DFT results

Task: estimate the DFT (r2SCAN) result for Al substituting for Si at the coincidence interface of Si-terminated CoSi2(111) with N-terminated WC-type TaN(0001) (one solute atom per 0.86 nm², matched at 7:12 surface cells, rotated by 10.9°, TaN strained by -2.2% and -2.2%) (remark: not checked against measurements; an idealized interface, with no sites tried inside the TaN; a lower structure may exist; the clean interface may be only metastable; the conductor would break within itself first; the fracture surfaces are metastable).
Answer: free-surface segregation energy from a substitutional site in bulk CoSi2 (negative if bound) (solute on the TaN fracture surface) -1.14 eV